Computed values

compound & space group & system & theory & result \\
\hline
CaSn & Cmcm & on the lattice of BaSn & DFT-PBEsol & mean nearest-neighbor separation 3.305 angstrom; mean Ca-site bond distance (CN = 15) 4.067 angstrom \\
AlBAs2 & P-4m2, no. 115 & lattice fixed to that of GaBAs2 & DFT-PBEsol & mean nearest-neighbor separation 2.208 angstrom; mean Al-site bond distance (CN = 4) 2.394 angstrom \\
AlBN2 & R3m & +1.6% biaxial strain in the (0001) plane, other dimensions held & DFT-PBEsol & mean nearest-neighbor separation 1.655 angstrom; d_min(B–first shell) 1.521 angstrom; maximum first-shell bond length around boron 1.521 angstrom \\
C & R-3m & -4.5% biaxial strain in the (0001) plane, other dimensions held & rev-vdW-DF2 & mean nearest-neighbor separation 1.359 angstrom; d_min(C–first shell) 1.359 angstrom; maximum first-shell bond length around carbon 1.359 angstrom \\
Hf2CB & R-3m, no. 166 & lattice fixed to that of Hf2CN & DFT-PBEsol & mean nearest-neighbor separation 2.263 angstrom; mean B-site bond distance (CN = 6) 2.313 angstrom \\
AgNO3 & R-3c & on the lattice of NaNO3 & DFT (r2SCAN) & mean nearest-neighbor separation 1.483 angstrom; mean Ag-site bond distance (CN = 6) 2.363 angstrom \\
ordered Mg0.75Zn0.25O & I4/mmm, no. 139 & +3.6% (001) biaxial strain, out-of-plane dimension fixed & DFT-PBEsol & mean nearest-neighbor separation 2.111 angstrom; d_min(O–first shell) 2.096 angstrom; maximum first-shell bond length around oxygen 2.189 angstrom \\
Ti2NbCN2 & I4mm, no. 107 & lattice fixed to that of Hf2NbCN2 & DFT-PBEsol & mean nearest-neighbor separation 2.166 angstrom; mean Ti-site bond distance (CN = 6) 2.242 angstrom \\
AgAl & P3m1, no. 156 & lattice fixed to that of AgIn & DFT-PBEsol & mean nearest-neighbor separation 2.917 angstrom; mean Al-site bond distance (CN = 12) 3.072 angstrom \\
CaMoO4 & I41/amd, no. 141 & lattice fixed to that of CaCrO4 & DFT-PBEsol & mean nearest-neighbor separation 1.842 angstrom; mean Mo-site bond distance (CN = 4) 1.755 angstrom \\
HfZrC & R3m, no. 160 & lattice fixed to that of HfTiC & DFT-PBEsol & mean nearest-neighbor separation 2.200 angstrom; mean Zr-site bond distance (CN = 3) 2.225 angstrom \\
AgMo & P4/nmm, no. 129 & lattice fixed to that of WMo & DFT-PBEsol & mean nearest-neighbor separation 2.629 angstrom; mean Ag-site bond distance (CN = 8) 2.763 angstrom \\
SiGe & P-6m2 & -3.6% biaxial strain in the (10-10) plane, other dimensions held & DFT (r2SCAN) & mean nearest-neighbor separation 2.318 angstrom; d_min(Si–first shell) 2.299 angstrom; maximum first-shell bond length around silicon 2.357 angstrom \\
β-Li3Sb & - & under uniaxial strain of +1.6% in the [110] direction, other dimensions fixed & DFT-PBEsol & mean nearest-neighbor separation 2.808 angstrom; d_min(Sb–first shell) 2.807 angstrom; maximum first-shell bond length around antimony 2.841 angstrom \\
InAl2N3 & I-4m2, no. 119 & lattice fixed to that of GaAl2N3 & DFT-PBEsol & mean nearest-neighbor separation 1.881 angstrom; mean In-site bond distance (CN = 4) 2.060 angstrom \\
MgZn2S3 & I-4m2, no. 119 & lattice fixed to that of CdZn2S3 & DFT-PBEsol & mean nearest-neighbor separation 2.372 angstrom; mean Mg-site bond distance (CN = 4) 2.454 angstrom \\